Simulation summary

Crystal  Case  Method  Remark  Number of gauche defects in the chains [per cell]  Average number of bonds anchoring the adsorbate to the surface [per molecule]  avg. bond length, adsorbate O to substrate Si [Å]
bare CoSi2(111), ending in a Si-Co-Si trilayer  ordered monolayer of the phosphonic acid C4H11O3P (R-PO(OH)2 → RPO3H* + ½ H2, R = butyl), 3.28 molecules per nm², 2 per cell  rev-vdW-DF2  a proton has passed between the heads, so the equation gives their average form; includes a rearrangement of the surface  0  2  1.82